DFT results

Sc₂O₃ (R3̄, No. 148)
functional: r²SCAN
elastic constant C15: 3.0 GPa

Cs6WCl12 (R-3)
functional: r2SCAN+rVV10
cesium 5p occupation number per atom: 6.0
VBM-referenced center of mass of the occupied Cs 5p partial DOS: -6.15 eV
tungsten 5d occupation number per atom: 4.2
chlorine 3p occupation number per atom: 5.5
VBM-referenced center of mass of the occupied Cl 3p partial DOS: -1.49 eV

Rb3NaZn2F9 (P-3m1)
functional: r²SCAN
electronic density of states at the Fermi level N(EF): 0.22 per eV per atom

TiW (Amm2)
functional: r²SCAN
interband ε2 at 3 eV: 17
interband ε2 at 5 eV: 19

Sc₂ZrCu (P4/mmm, No. 123)
functional: r²SCAN
interband ε2 at 0.5 eV: 57
interband ε2 at 0.75 eV: 44
interband ε2 at 1 eV: 34
interband ε2 at 1.25 eV: 29
interband ε2 at 1.5 eV: 24
interband ε2 at 2 eV: 16

CaPtAu₂ (P4/mmm, No. 123)
functional: r²SCAN
formation enthalpy: -0.61 eV per atom

Na2PbV2O7 (R32)
functional: r²SCAN
effective mass of holes in the a–b plane: 3.2 mₑ
hole mass parallel to the c-axis: 10 mₑ

Ba₈AuP₅ (I4̄, No. 82)
functional: r2SCAN+rVV10
formation enthalpy: -1.23 eV per atom

BiPt₂Te₂ (P6₃/mmc, No. 194)
functional: r2SCAN+rVV10
Bi 6s partial density of states at the Fermi level per eV per Bi atom: 0.052
Bi 6p partial density of states at the Fermi level per eV per Bi atom: 0.20
Pt 5d partial density of states at the Fermi level per eV per Pt atom: 0.32
Te 5s partial density of states at the Fermi level per eV per Te atom: 0.022
Te 5p partial density of states at the Fermi level per eV per Te atom: 0.51

NiPd₂Sb₆ (P3̄1m, No. 162)
functional: r²SCAN
cell volume per atom: 23.2 Å³ per atom

Tl₃Y(PO₄)₂ (P3̄m1, No. 164)
functional: HSE
calculated smallest direct band-gap energy Eg,dir: 4.68 eV
calculated band gap with SOC: 4.36 eV
calculated Eg^dir (with SOC): 4.46 eV

La₂ZrFe₉ (R3̄m, No. 166)
functional: r²SCAN
Vzz(La): -17.4 ×10²¹ V/m²
asymmetry parameter η of the La EFG tensor: 0.00
unsigned quadrupole coupling constant (QCC) of La: 86.7 MHz
highest ν_NQR(La): 18.6 MHz
Vzz(Zr): 8.16 ×10²¹ V/m²
asymmetry parameter η of the Zr EFG tensor: 0.00

YbV(AsO₄)₂ (C2/m, No. 12)
functional: r2SCAN+U
dNN(As–O): 1.66 angstrom
dNN(V–O): 1.90 angstrom
dNN(Yb–O): 2.24 angstrom

vacancy-ordered double perovskite Rb₂TiCl₆ (Fm3̄m, No. 225)
functional: r2SCAN+rVV10
Vzz(Rb): 0.00 ×10²¹ V/m²
Vzz(Ti): 0.00 ×10²¹ V/m²
Vzz(Cl): 7.47 ×10²¹ V/m²
asymmetry parameter η of the Cl EFG tensor: 0.00
unsigned quadrupole coupling constant (QCC) of Cl: 14.8 MHz
highest ν_NQR(Cl): 7.38 MHz

VAsO4 (P21/c)
functional: r²SCAN
formation enthalpy: -1.81 eV per atom

YPd₂Ag (Fm3̄m, No. 225)
functional: r²SCAN
yttrium 4d occupation number per atom: 1.9
yttrium 4d band centre (filled states only, Fermi level at zero): -2.96 eV
palladium 4d occupation number per atom: 9.4
palladium 4d band centre (filled states only, Fermi level at zero): -2.98 eV
silver 4d occupation number per atom: 9.8
silver 4d band centre (filled states only, Fermi level at zero): -4.79 eV